First-principles data

When KRbSn$_2$S$_3$ in R-3m is calculated with HSE (remark: doubtful), the hole effective mass (harmonic mean over directions) is 0.357 m_0.
When Ba$_2$AlBiO$_6$ in Fm-3m is calculated with SevenNet-l3i5 (machine-learned potential), the bulk modulus is 125 GPa.
We ran HSE on a Te substitutional on S (Te$_\text{S}$) in Cd$_2$HgS$_2$Se in I-4m2 (1 in 10) and found that its calculated largest eigenvalue gap in the neighborhood of the Fermi level is 1.188 eV and its calculated highest occupied to lowest unoccupied eigenvalue gap is 1.188 eV.
We ran SOGGA on a neutral missing Te atom (V$_\text{Te}$) (next to 1 Cd, 2 Pb and 3 Sn) in PbCdSn$_2$Te$_4$ in P2/m (32-atom cell) and found that its calculated highest occupied to lowest unoccupied eigenvalue gap is 0.000 eV.
We ran GGA-PBEsol on a neutral Nb interstitial (Nb$_\text{i}$) in YNbO$_4$ (yttrium niobate) in P2/c (24-atom cell, from the pure elements) and found that its defect formation energy is 2.74 eV.
We ran r²SCAN on a (10-10) slab of UIrSn in P-62m (6.3 Å film) (remark: doubtful: it includes the strain energy of another functional's geometry) and found that its E$_{surf}$ is 1.39 J m-2.
We ran HSE on a neutral missing Ni atom (V$_\text{Ni}$) (site 2 of 4) in PdNi$_3$N in Cm (30-atom cell, from the pure elements) (remark: doubtful: it includes the strain energy of another functional's geometry) and found that its defect formation energy is 1.75 eV.
We ran PBEsol+DMFT on ε-FeSi in P213 and found that its largest screened d-shell local moment in the paramagnetic phase is 0.275 Bohr magnetons and its maximum equal-time d-shell moment is 1.603 Bohr magnetons.
We ran r2SCAN-L on a neutral missing La atom (V$_\text{La}$) in LaPd$_5$Al$_2$ in I4/mmm (32-atom cell, from the pure elements) (remark: doubtful: it includes the strain energy of another functional's geometry) and found that its defect formation energy is 3.73 eV.
When BeZnGe2As4 in I-42m is calculated with GGA-PBEsol, the calculated energy gap is 0.00 eV.
We ran r2SCAN+D3(BJ) on a Bi substitutional on Pd (Bi$_\text{Pd}$) (site 2 of 2) in Ba$_2$CaPd$_3$O$_6$ in Fmmm (1 in 6) and found that its total spin magnetic moment of the cell is 1 Bohr magnetons and its highest spin magnetic moment among all atomic sites is 0.132 Bohr magnetons.
When the (010) surface of In2MnZr2S6 in C2/m (5.4 Å film) is calculated with GGA-PBEsol (remark: not the ground state), the magnetic moment is 0.26 μB per atom.